Computed values

A neutral vacant Hg site (Va_Hg) in mercury chromite (I41/amd, No. 141) (28-atom supercell) was studied in r2SCAN, where its total spin moment per cell equals 0.000 μB and its largest local magnetic moment (spin contribution) equals 2.422 μB.

A neutral Tl-on-Pd antisite in Tl2PdBr4 (P4/mmm) (28-atom cell) was studied in PBEsol, where its total spin moment per cell equals 0.982 μB and its largest local magnetic moment (spin contribution) equals 0.181 μB.

Within PBEsol, the (100) face of CaPd2Sn intermetallic (Pmmn, No. 59) (11.4 Å slab) is found to have a specific surface energy of 1.0 J m-2.

Within HSE06, the (110) surface of MgYPt2 (P4/mmm) (4.9 Å film) (remark: doubtful) is found to have an electron work function of 3.6 eV.

Within PET-OMat-S (machine-learned potential), MnPdTe4 (P2/m) is found to have a volume of 26 Å^3/atom.

Within PBEsol, Ba3TaNbCrO9 (P3m1, No. 156) is found to have a magnetic moment per atom of 0.1 Bohr magnetons per atom.

A neutral C-on-N antisite in Ta6CN2 (P-3m1) (36-atom cell) was studied in HSE06, where its near-Fermi-level density of states (DOS, window half-width ≈ 0.4 eV) equals 0.320 states/eV per atom.

A neutral Cd interstitial in Cd5ZnSTe5 (Pmm2) (24-atom cell) was studied in r²SCAN+rVV10 (remark: doubtful), where its total spin moment per cell equals 0.083 μB.

Within HISS, the (11-20) face of rubidium thallium sulfide (RbTlS) (P3m1, No. 156) (4.3 Å slab) is found to have a calculated VBM–CBM gap of 2.7 eV.

ScRh4 intermetallic (I4/m, No. 87) was studied in PET-MAD-S 1.6 (machine-learned potential), where its formation energy equals -0.5 eV atom⁻¹.

Within WC, the (110) face of zinc orthostannate (Cmmm, No. 65) (14.4 Å slab) is found to have a calculated lowest direct bandgap of 1.303 eV.

Within optPBE-vdW, the (11-20) surface of PdAu3Sn6 (P3m1) (9.0 Å film) is found to have a calculated VBM–CBM gap of 0.0 eV.

Within PET-OMat-S (machine-learned potential), the (100) face of MgGa2GeN4 (I-42m, No. 121) (6.9 Å slab) is found to have a specific surface energy of 2.9 J m-2.

Within PBEsol, a substitutional Hg impurity at the Al site (Hg_Al) (4-fold site) in ScNiAl4 intermetallic (P21/m, No. 11) (sublattice concentration 1/16) is found to have an energy of substitution of 0.9 eV.

Within HSE06, the (10-10) face of Zr3Mn3Ge2Si (P-62m, No. 189) (5.7 Å slab) (remark: doubtful: it includes the strain energy of another functional's geometry) is found to have a specific surface energy of 2.3 J m-2.

Within r2SCAN, a neutral vacant Sn site (Va_Sn) in beryllium cadmium tin arsenide (BeCdSn2As4) (I-42m, No. 121) (32-atom supercell) is found to have a calculated HOMO-LUMO gap of 0.000 eV.

Within PET-OMat-S (machine-learned potential), a substitutional Ta impurity at the Ge site (Ta_Ge) (4-fold site) in cubic spinel germanium nitride (sublattice concentration 1/12) is found to have an energy of substitution of -1.7 eV.

chalcopyrite InGaSb2 was studied in r2SCAN, where its formation energy equals -0.2 eV atom⁻¹.

Within r2SCAN, Ta2NbMo3 intermetallic (P4/mmm, No. 123) is found to have a lattice constant a of 3.215 Å, a c of 9.670 Å, a crystallographic density Dx of 12.34 g/cc, a mean nearest-neighbour (NN) spacing of 2.785 Å and a shortest interatomic distance of 2.785 Å.

Within vdW-DF3-opt1, the (001) face of W2Mo5 intermetallic (I4/mmm, No. 139) (11.0 Å slab) (remark: doubtful) is found to have a near-Fermi-level density of states (DOS, window half-width ≈ 0.2 eV) of 0.863 states/eV per atom.

A substitutional Ru impurity at the Ir site (Ru_Ir) in strontium iridium germanide (SrIr2Ge2) (I4/mmm, No. 139) (sublattice concentration 1/10) was studied in r²SCAN+SOC (remark: doubtful: it includes the strain energy of another functional's geometry), where its energy of substitution equals 0.1 eV.

Within PBEsol, the (11-20) surface of BaPdCuSi (R3m) (4.2 Å film) is found to have a specific surface energy of 1.0 J m-2.

Mg4NiCu intermetallic (P4/mcc, No. 124) was studied in HSE06, where its near-Fermi-level density of states (DOS, window half-width ≈ 0.4 eV) equals 0.305 states/eV per atom.

yttrium scandium nitride (YSc6N7) (Immm, No. 71) was studied in PBEsol, where its formation energy equals -2.0 eV atom⁻¹.